H₂Na₂Pt (I4/mmm)
functional: DFT-PBEsol
formation energy: -0.3 eV per atom

Cs₄F₃SbSn (P3m1)
functional: rev-vdW-DF2
net magnetic moment: 0.0 μB per atom

In2Sn17 (R3)
functional: DFT-HSE06
calculated band gap: 0.0 eV

AsBF₇Rb (P2₁3)
functional: DFT-r2SCAN
density: 3.11 g/cm³
energy above competing phases: 18 meV/atom
cohesive energy: 4.44 eV/atom